At the r2SCAN level, GaAlB2P4 (space group #6) (biaxially strained by -2.4% in the (100) plane) shows a lowest optical phonon at the zone centre (negative if imaginary) of 89.30 cm⁻¹.
According to PBEsol, PbSn3Te4 (space group Cmmm) (remark: doubtful: differences from other cells or methods may come from unequal k-meshes, smearings or other settings) has a lowest optical phonon at the zone centre (negative if imaginary) of 20.37 cm⁻¹.
According to PET-OMat-S (machine-learned potential), SrNiZn2 intermetallic (space group #160) (using the SrNiCu2 cell parameters) has a lowest optical phonon at the zone centre (negative if imaginary) of 83.61 cm⁻¹.
According to HSE06, LiNbO3-type MgTiO3 (space group R3c) has a lowest optical phonon at the zone centre (negative if imaginary) of 248.6 cm⁻¹.
According to PBEsol, KScO2 (space group P63/mmc) has a lowest optical phonon at the zone centre (negative if imaginary) of 75.90 cm⁻¹, a mean electronic relative permittivity of 3.929 and a long-wavelength refractive index (mean over directions) of 1.982.
According to PBEsol, In4NAs3 (space group P3m1) (at 4.5 GPa) has a lowest optical phonon at the zone centre (negative if imaginary) of 23.18 cm⁻¹.
At the PBEsol level, Ta2V2WCr intermetallic (space group #99) shows a lowest optical phonon at the zone centre (negative if imaginary) of 38.29 cm⁻¹.
At the PBEsol+D3(BJ) level, K2O (potassium monoxide) (space group #136) shows a lowest optical phonon at the zone centre (negative if imaginary) of -28.30 cm⁻¹.
According to PBEsol, B3As2Sb (space group #119) (+6.75% shear deformation between [001] and [110]) has a lowest optical phonon at the zone centre (negative if imaginary) of 131.2 cm⁻¹, a mean lattice thermal conductivity at 300 K of 249.8 W/(m K), a lattice thermal conductivity across the c axis at 300 K of 295.4 W/(m K) and a mean lattice thermal conductivity at 300 K with a single isotope of each element of 294.0 W/(m K).
According to PBEsol, CaAg2S2 (calcium silver sulfide) (space group #164) has a lowest optical phonon at the zone centre (negative if imaginary) of 79.05 cm⁻¹.
According to r2SCAN+D3(BJ), BeZn3O4 (beryllium zinc oxide) (space group #115) has a lowest optical phonon at the zone centre (negative if imaginary) of 94.20 cm⁻¹, a mean electronic relative permittivity of 3.951 and a long-wavelength refractive index (mean over directions) of 1.988.
At the MACE-MPA-0+D3(BJ) (machine-learned potential) level, LaPtI (lanthanum platinum iodide) (space group #164) (biaxially strained by +0.75% in the (0001) plane) shows a lowest optical phonon at the zone centre (negative if imaginary) of 36.74 cm⁻¹.